## Ru(10-10) surface of hcp Ru with one chemisorbed F atom per cell, cleaved so that the top layer lies 0.78 Å above the next layer, surface cell of 92 Å²
r²SCAN + Boltzmann transport results
remark: this method missed its lab check
complement of the specularity parameter, 1 - p (0 for specular scattering): 0.602
resistivity increase due to surface scattering times film thickness, per surface, for thick films, averaged over the direction of current flow: 4.07 μΩ cm nm
(ρ_film − ρ_0)·t/2 for a thick film with two identical surfaces, j ∥ [1-210]: 4.96 μΩ cm nm
(ρ_film − ρ_0)·t/2 for a thick film with two identical surfaces, j ∥ [0001]: 3.18 μΩ cm nm
cross section for diffuse scattering per defect: 13.7 Å²
surface-defect resistivity increase times thickness, referred to the clean surface, per 1 nm⁻² of defects: 0.92 μΩ cm nm

## bcc Mo(110) with one adsorbed N atom per cell, 112 Å² surface cell
LAK + Boltzmann transport results
remark: the same calculation in r2SCAN missed its lab check
complement of the specularity parameter, 1 - p (0 for specular scattering): 0.413
resistivity increase due to surface scattering times film thickness, per surface, for thick films, averaged over the direction of current flow: 4.49 μΩ cm nm
(ρ_film − ρ_0)·t/2 for a thick film with two identical surfaces, j ∥ [001]: 5.39 μΩ cm nm
(ρ_film − ρ_0)·t/2 for a thick film with two identical surfaces, j ∥ [1-10]: 3.59 μΩ cm nm
cross section for diffuse scattering per defect: 35.9 Å²
surface-defect resistivity increase times thickness, referred to the clean surface, per 1 nm⁻² of defects: 3.90 μΩ cm nm

## fcc Cu(110) with 3.7 Cl atoms per nm², deposited at random and annealed, mean of 2 samples, 108 Å² surface cell
LAK + Boltzmann transport results
remark: the same calculation in r2SCAN missed its lab check
complement of the specularity parameter, 1 - p (0 for specular scattering): 0.347
resistivity increase due to surface scattering times film thickness, per surface, for thick films, averaged over the direction of current flow: 4.57 μΩ cm nm
(ρ_film − ρ_0)·t/2 for a thick film with two identical surfaces, j ∥ [1-10]: 4.52 μΩ cm nm
(ρ_film − ρ_0)·t/2 for a thick film with two identical surfaces, j ∥ [001]: 4.63 μΩ cm nm

## Pt2Si (I4/mmm) (101) plane, Pt-terminated, no roughness or adsorbates, termination with the outermost layer 0.82 Å above the (Si) layer beneath it, primitive surface unit cell
LAK + Boltzmann transport results
remark: the same calculation in r2SCAN missed its lab check on pure metals
complement of the specularity parameter, 1 - p (0 for specular scattering): 0.727
resistivity increase due to surface scattering times film thickness, per surface, for thick films, averaged over the direction of current flow: 18.84 μΩ cm nm
(ρ_film − ρ_0)·t/2 for a thick film with two identical surfaces, j ∥ [010]: 16.95 μΩ cm nm
(ρ_film − ρ_0)·t/2 for a thick film with two identical surfaces, j ∥ [10-1]: 20.77 μΩ cm nm
pre-relaxation diffuseness 1 - p of electron scattering (0 if perfectly specular): 0.684
dρ/d(1/t) per surface in the thick-film limit for specularity parameter p = 0: 25.92 μΩ cm nm

## Si-adsorbed NiAl(110) surface in the CsCl structure, 1 Si atom per cell, surface area per cell: 93 Å²
PBEsol + Boltzmann transport results
remark: the same calculation in r2SCAN missed its lab check on pure metals
complement of the specularity parameter, 1 - p (0 for specular scattering): 0.535
resistivity increase due to surface scattering times film thickness, per surface, for thick films, averaged over the direction of current flow: 7.36 μΩ cm nm
(ρ_film − ρ_0)·t/2 for a thick film with two identical surfaces, j ∥ [001]: 5.42 μΩ cm nm
(ρ_film − ρ_0)·t/2 for a thick film with two identical surfaces, j ∥ [1-10]: 9.30 μΩ cm nm
cross section for diffuse scattering per defect: 31.8 Å²
surface-defect resistivity increase times thickness, referred to the clean surface, per 1 nm⁻² of defects: 4.37 μΩ cm nm

## (100)-oriented bcc W surface annealed after dosing with 3.7 O atoms per nm² at random positions, sample-averaged (N = 2), 161 Å² surface area per cell
LAK + Boltzmann transport results
remark: the same calculation in r2SCAN missed its lab check; the bare face reconstructs in this cell
complement of the specularity parameter, 1 - p (0 for specular scattering): 0.800
dρ/d(1/t) per surface in the thick-film limit: 18.34 μΩ cm nm

## fcc Rh(100) dosed at random with H to 7.8 atoms/nm² and then annealed, sample-averaged (N = 2), 116 Å² surface area per cell
r²SCAN + Boltzmann transport results
remark: this method missed its lab check
complement of the specularity parameter, 1 - p (0 for specular scattering): 0.475
dρ/d(1/t) per surface in the thick-film limit: 3.17 μΩ cm nm

## P21/m AuAl(010) with one adsorbed C atom per cell, 160 Å² surface cell, cell with β = 92°
r²SCAN + Boltzmann transport results
remark: this method missed its lab check on pure metals; includes a change of the whole surface's reconstruction; a wider cell would probably scatter more
complement of the specularity parameter, 1 - p (0 for specular scattering): 0.478
resistivity increase due to surface scattering times film thickness, per surface, for thick films, averaged over the direction of current flow: 9.78 μΩ cm nm
(ρ_film − ρ_0)·t/2 for a thick film with two identical surfaces, j ∥ [100]: 12.13 μΩ cm nm
added resistivity times thickness per surface of a thick film (current perpendicular to [100]): 7.47 μΩ cm nm
cross section for diffuse scattering per defect: 39.2 Å²
surface-defect resistivity increase times thickness, referred to the clean surface, per 1 nm⁻² of defects: 8.03 μΩ cm nm

## fcc Ir(100) capped with an ordered single layer of O at one atom per primitive surface unit cell, (1×1) surface cell
PBEsol + Boltzmann transport results
remark: the same calculation in r2SCAN missed its lab check; the layer's order was imposed; the layer has no moiré or disorder to scatter from
complement of the specularity parameter, 1 - p (0 for specular scattering): 0.181
dρ/d(1/t) per surface in the thick-film limit: 1.33 μΩ cm nm

## TaN/Ir(100) interface with fcc Ir and a thin melt-quenched TaN layer, surface cell of 118 Å², layer of 44 atoms/nm², ensemble average over 2 samples
LAK + Boltzmann transport results
remark: the same calculation in r2SCAN missed its lab check; a learned potential made the layer
complement of the specularity parameter, 1 - p (0 for specular scattering): 0.746
dρ/d(1/t) per surface in the thick-film limit: 5.60 μΩ cm nm

## D513 Cu2Al3(11-20) under a thin melt-quenched SiO2 layer, layer of 38 atoms per nm², mean of 2 samples, 142 Å² surface cell
LAK + Boltzmann transport results
remark: the same calculation in r2SCAN missed its lab check on pure metals; a learned potential made the layer; a wider cell would probably scatter more
complement of the specularity parameter, 1 - p (0 for specular scattering): 0.829
resistivity increase due to surface scattering times film thickness, per surface, for thick films, averaged over the direction of current flow: 23.59 μΩ cm nm
(ρ_film − ρ_0)·t/2 for a thick film with two identical surfaces, j ∥ [0001]: 29.00 μΩ cm nm
(ρ_film − ρ_0)·t/2 for a thick film with two identical surfaces, j ∥ [1-100]: 18.11 μΩ cm nm

## CsCl-type RuAl(110) with one adsorbed Ta atom per cell, 101 Å² surface cell
LAK + Boltzmann transport results
remark: the same calculation in r2SCAN missed its lab check on pure metals
complement of the specularity parameter, 1 - p (0 for specular scattering): 0.626
resistivity increase due to surface scattering times film thickness, per surface, for thick films, averaged over the direction of current flow: 6.85 μΩ cm nm
(ρ_film − ρ_0)·t/2 for a thick film with two identical surfaces, j ∥ [001]: 2.26 μΩ cm nm
(ρ_film − ρ_0)·t/2 for a thick film with two identical surfaces, j ∥ [1-10]: 11.45 μΩ cm nm
cross section for diffuse scattering per defect: 21.9 Å²
surface-defect resistivity increase times thickness, referred to the clean surface, per 1 nm⁻² of defects: 2.40 μΩ cm nm

## C-adsorbed Ru2Al3(110) surface in the Os2Al3 structure, 1 C atom per cell, surface area per cell: 155 Å²
r²SCAN + Boltzmann transport results
remark: this method missed its lab check on pure metals
complement of the specularity parameter, 1 - p (0 for specular scattering): 0.485
resistivity increase due to surface scattering times film thickness, per surface, for thick films, averaged over the direction of current flow: 24.70 μΩ cm nm
(ρ_film − ρ_0)·t/2 for a thick film with two identical surfaces, j ∥ [1-10]: 18.86 μΩ cm nm
(ρ_film − ρ_0)·t/2 for a thick film with two identical surfaces, j ∥ [001]: 30.51 μΩ cm nm
cross section for diffuse scattering per defect: 10.3 Å²
surface-defect resistivity increase times thickness, referred to the clean surface, per 1 nm⁻² of defects: 5.24 μΩ cm nm

## Co/Si-terminated B20 CoSi(100) with a flat, clean surface, cut with its top layer 0.87 Å above the next (Co/Si) layer, primitive surface cell
LAK + Boltzmann transport results
remark: the same calculation in r2SCAN missed its lab check on pure metals; leaves out conduction by topological surface states
complement of the specularity parameter, 1 - p (0 for specular scattering): 0.151
resistivity increase due to surface scattering times film thickness, per surface, for thick films, averaged over the direction of current flow: 35.31 μΩ cm nm
size-effect resistivity increase × thickness for one surface (thick film, J ∥ lower-ρ axis of an orthogonal in-plane pair): 32.52 μΩ cm nm
resistivity increase times film thickness per surface in the thick-film limit, for current along the more resistive of two perpendicular surface axes: 38.10 μΩ cm nm
pre-relaxation diffuseness 1 - p of electron scattering (0 if perfectly specular): 0.146
dρ/d(1/t) per surface in the thick-film limit for specularity parameter p = 0: 233.33 μΩ cm nm

## Si-terminated (001) surface of MnP-type NiSi with one H adatom per supercell, (Ni) subsurface layer 0.59 Å below the top layer as cut, in-plane cell area 103 Å²
PBEsol + Boltzmann transport results
remark: the same calculation in r2SCAN missed its lab check on pure metals; the bare face reconstructs in this cell
complement of the specularity parameter, 1 - p (0 for specular scattering): 0.473
resistivity increase due to surface scattering times film thickness, per surface, for thick films, averaged over the direction of current flow: 8.20 μΩ cm nm
(ρ_film − ρ_0)·t/2 for a thick film with two identical surfaces, j ∥ [010]: 9.91 μΩ cm nm
(ρ_film − ρ_0)·t/2 for a thick film with two identical surfaces, j ∥ [100]: 6.52 μΩ cm nm
cross section for diffuse scattering per defect: 5.3 Å²
surface-defect resistivity increase times thickness, referred to the clean surface, per 1 nm⁻² of defects: 0.92 μΩ cm nm